crystal, space group, system, functional, remark, result
α-Al2O3, R-3c, "P on Al's site, charge -1, spin 1/2, about C3 symmetry, nucleus: Al with 6 O at 1.87 to 1.98 Å, 3.18 Å from the atom with the most spin", PBEsol on HSE06 geometries, -, ²⁷Al quadrupolar coupling constant 2.23 MHz; spin-up minus spin-down electron count in the atom's Voronoi cell 0.011 electrons
ZrCp(NMe2)3 adsorbed on bare Rh(111), -, 1.01 intact molecules per nm², r2SCAN+rVV10, -, surface preparation energy (distortion to the adsorption geometry) 0.77 eV; molecular deformation energy on adsorption 1.54 eV; interaction energy of the strained adsorbate and surface in the distortion/interaction analysis -6.04 eV; nonlocal dispersion contribution to the adsorption energy -1.55 eV
amorphous In-Zn oxide (In:Zn = 2:1), -, "O atom (bonded to 3 In; 1.80 Å from the defect) at interstitial H (charge +1; as a hydroxyl; nearest metals Zn at 2.3 Å, In at 2.6 Å, In at 2.6 Å, Zn at 2.6 Å and In at 2.9 Å)", HSE06 on r2SCAN geometries, such values missed their lab check; a learned potential made the glass, oxygen-17 quadrupolar coupling C_Q 3.87 MHz
monoclinic Hf0.5Zr0.5O2 (P21/c) alloyed with Ti at 12.5% of the metal sites, -, "zero stress, one Hf14Zr14Ti4O64 special quasirandom structure (SQS)", r2SCAN meta-GGA, -, "εr^S (static, mean) 21.3; smallest eigenvalue of the static εr tensor at zero strain change 16.6; ε2^S (static, ε1^S ≤ ε2^S ≤ ε3^S, principal values) 22.6; ε_max^S (static, largest principal value) 24.8"
hydrogen interstitial (H_i) in a-In-Ga-Zn-O with In:Ga:Zn = 1:1:4, -, -, DD-PBE0, a learned potential made the glass; not checked against measurements; in r2SCAN it would probably ionise first at some sites, "spread (1σ) over sites in the smallest single-hop diffusion barrier of H among the cations, charge state -1 0.30 eV"
perovskite modification of SrTiO3, -, "(110)-oriented film under -1% biaxial strain, monoclinic Cm phase, pseudocubic axes with a ≤ b", GGA-PBEsol, not checked against measurements; its symmetry isn't settled, "lattice parameter a 3.888 Å; b-axis lattice constant 3.888 Å; cell parameter along the c axis 3.854 Å; volume per f.u. 58.24 Å3; ⟨B–X–B⟩ angle (B = octahedral cation, X = bridging anion) 170.2 degrees; maximum lattice angle deviation from 90° 1.0 degrees"
cyclo[BBB] adsorbed on Mo(321), -, -, optB88-vdW//rev-vdW-DF2, the same calculation in rev-vdW-DF2 missed its lab check, ΔEf [BH3(g)/H2(g) reference] -4.05 eV
an adatom of Na on free-standing monolayer 1T-SnS2, -, -, HSE06 hybrid DFT, "such sites, shapes and spins missed their lab check", "height of the Na atom above the outermost atomic plane (q = -1) 1.55 Å; Na Bader charge, charge state -1 0.88 e"